First-principles data

r2SCAN gives Zn5TeS4 (#82) a volume of 21.1 Å3/atom.
optB88-vdW gives TcAs2 (#58) a volume of 17.9 Å3/atom.
r2SCAN gives the (012) surface of NiPt3Si (Pmma) an electron work function of 5.32 eV.
r2SCAN gives a (100) slab of ZnTiNb2O8 (#115) a surface energy per unit area of 0.85 J/m².